{"compound": "cuprite (Cu2O)", "system": "H(i)–H(i) pair, in its lowest form at each charge", "method": "DD-r2SCAN", "remark": "not checked against measurements", "relaxation volume for q = +1, E_F at the VBM [Å3]": 12.7, "V_rel (q = +1, E_F = CBM) [Å3]": 16.0}
{"compound": "ZnGaInO4", "space_group": "P2/m, #10", "system": "Vac(Ga)–H(i) pair, with its cations ordered, in its lowest form at each charge", "method": "DD-r2SCAN", "remark": "not checked against measurements", "relaxation volume for q = -2, E_F at the VBM [Å3]": 1.3, "V_rel (q = -2, E_F = CBM) [Å3]": -6.1, "gradient of formation energy against tensile biaxial strain, (001) plane, charge -2, p-type limit (E_F at VBM) [meV/%]": -173, "∂E_form/∂ε for [100] uniaxial loading with free lateral relaxation, tensile strain positive, charge -2, Fermi energy at the VBM [meV/%]": -26}